Simulation summary

PdAu in R-3m by BEEF-vdW → volume 17.2 Å³/atom
NaCl-type gallium(II) telluride, biaxially strained by +2.25% in the (001) plane, cell otherwise fixed by PET-MAD-S 1.6 (machine-learned potential) → energy relative to the unstrained cell 9.497 meV/atom, mean in-plane stress, positive in tension 2.511 GPa
ordered Sn0.5Ge0.25Si0.25 in Pmm2, No. 25, at 1 gigapascals by PBEsol → volume 27.2 Å³/atom
Sc4InAl in P-6m2 by r2SCAN+SOC → energy of formation -0.44 eV/atom
TaRuCoMg in F-43m by PET-OMat-S (machine-learned potential) → longitudinal speed of sound in a polycrystal 5.487 km/s, transverse speed of sound in a polycrystal 3.038 km/s, elastic Debye temperature 412.8 K
cadmium carbodiimide in R-3m, No. 166 by PBE0 → calculated band gap 4.22 eV
Ge3C in P3m1, No. 156, biaxially strained by -2.4% in the (10-10) plane, cell otherwise fixed by TASK → density of states within about 0.2 eV of the Fermi level 0.097 states/eV per atom
Cu2HgSnS4 in I-42m, No. 121, (001) biaxial strain, ε = +0.75% by r2SCAN+SOC → volume 21.4 Å³/atom
Sc6RhP2 in P-62m by HSE06 → energy of formation -1.00 eV/atom
Zr2PdSb3 in P-4m2, No. 115, (001) biaxial strain, ε = +3% by HSE06 → volume 22.9 Å³/atom
Pd5SnGe in P4/mmm by r2SCAN → lattice constant a 4.016 Å, lattice constant c 6.987 Å, density 10.66 g/cm³, mean distance to the nearest neighbour 2.596 Å
3R-tungsten disulphide in R3m, No. 160, +4.5% shear, axes [11-20] and [0001] by vdW-DF-cx → energy relative to the unstrained cell 2.424 meV/atom, shear stress 0.948 GPa
TiV5Sn2 in P-4m2, No. 115 by r2SCAN+SOC (remark: doubtful: it includes the strain energy of another functional's geometry) → energy of formation -0.12 eV/atom
Ru4Zn3NiP4 in P-43m, No. 215 by SevenNet-0 (machine-learned potential) → energy of formation -0.31 eV/atom
LaPtPb3 in I4mm, No. 107 by HSE06 → energy of formation -0.48 eV/atom
ZrRuIrIn in I-4m2 by r2SCAN → density of states within about 0.4 eV of the Fermi level 0.206 states/eV per atom, highest zone-centre vibration of the computed cell 230.7 cm⁻¹
CoPt in Pmma, No. 51 by PBEsol+DMFT (remark: not the ground state) → calculated band gap 0.00 eV; vs experimental value: CoPt (phase not stated): band gap 0 eV (metallic, no gap)
WMo2Se2Te4 in P3m1, No. 156, (0001) biaxial strain, ε = +2% by rVV10 → volume 26.2 Å³/atom
PtAg3 in Pm-3m, No. 221 by MACE-MPA-0 (machine-learned potential) (remark: without LO-TO splitting) → top optical phonon 161 cm-1
Zn4Si in Im-3m, No. 229 by AM05 → calculated band gap 0.00 eV
RbLiZnO2 in P3m1, No. 156, fixed KLiZnO2 cell by PBEsol → calculated smallest direct gap 2.106 eV
zinc-blende InP in F-43m by GW (G₀W₀@r2SCAN) → calculated smallest direct gap 1.343 eV; vs experimental value: band gap 1.34 eV (zinc blende, 300 K)
CaZn2P2 in P-3m1, No. 164 by PBEsol (remark: without LO-TO splitting) → top optical phonon 298 cm-1
Zr3CoNi2Ga3 in P-62m, No. 189, fixed Zr3CoNi2Al3 cell by optB86b-vdW → density of states within about 0.2 eV of the Fermi level 0.709 states/eV per atom
SrTiPd2Al in I-4m2, No. 119 by MACE-MPA-0 (machine-learned potential) → shear modulus (Hill average) 24.65 GPa, Young's modulus (Hill average) 65.68 GPa, elastic constant C11 96.07 GPa, elastic constant C12 53.24 GPa, elastic constant C13 53.46 GPa, elastic constant C33 77.66 GPa
ZrMn2S6 in P-3m1 by rVV10 → bulk modulus 39 GPa
Sc6In2CN in Fm-3m by PBEsol → energy of formation -1.00 eV/atom
TiMnRhSi in F-43m, No. 216 by PET-OMat-S (machine-learned potential) → bulk modulus 205 GPa
Zr5TiN6 in P-3m1, No. 164 by HSE06 → calculated band gap 0.00 eV
Fe2Co3Pd in P4mm, No. 99, fixed Fe2Co3Ni cell by SevenNet-0 (machine-learned potential) → lowest optical phonon at the zone centre (negative if imaginary) 65.40 cm⁻¹
ordered Ge0.5Si4.5C in Pmm2, No. 25 by PBEsol (remark: without LO-TO splitting) → top optical phonon 602 cm-1
MnCo in Pmma, No. 51 by HSE12 → volume 9.8 Å³/atom